Calculated properties

Task: estimate the r2SCAN+rVV10 result for Mg$_3$BN$_3$ in P4/mmm.
Answer: net moment 0.00 μB per atom

Task: estimate the r²SCAN result for Ac$_2$MgZrO$_6$ in R-3.
Answer: net moment 0.00 μB per atom

Task: estimate the r2SCAN+rVV10 result for Lu(IO$_3$)(OH)$_2$ in P1.
Answer: net moment 0.00 μB per atom

Task: estimate the r²SCAN result for ScNb$_3$O$_6$ in Cm.
Answer: net moment 0.00 μB per atom

Task: estimate the r²SCAN result for orthorhombic NiGe in Pnma.
Answer: net moment 0.00 μB per atom

Task: estimate the GGA-PBE result for Cu5Sn in R32.
Answer: net moment 0.00 μB per atom

Task: estimate the r2SCAN+rVV10 result for Pt$_2$Bi$_3$ in P6$_3$/mmc.
Answer: net moment 0.00 μB per atom

Q: What does r²SCAN give for Nd$_2$Hf$_2$O$_7$ pyrochlore (remark: 4f moments left out)?
A: The net moment is 0.00 μB per atom.

Q: What does r2SCAN+U give for ZnMnO$_2$ in Pmc2$_1$?
A: The net moment is 0.00 μB per atom.

Q: What does r²SCAN give for Sr$_2$LuSbO$_6$ in Fm-3m?
A: The net moment is 0.00 μB per atom.

Q: What does r²SCAN give for AgPbScS$_3$ in Imm2?
A: The net moment is 0.00 μB per atom.

Task: estimate the r²SCAN result for double perovskite Ba$_2$InTaO$_6$.
Answer: net moment 0.00 μB per atom

Q: What does vdW-DF3-opt2 give for NaSnTe in P-3m1?
A: The net moment is 0.00 μB per atom.

Task: estimate the r²SCAN result for YbCu$_4$Cd in F-43m.
Answer: net moment 0.00 μB per atom

Task: estimate the r²SCAN result for Mg$_2$Pd$_4$Si in P4/mmm.
Answer: net moment 0.00 μB per atom

Task: estimate the r2SCAN+U result for perovskite FeTiO$_3$ in Pnma.
Answer: net moment 0.00 μB per atom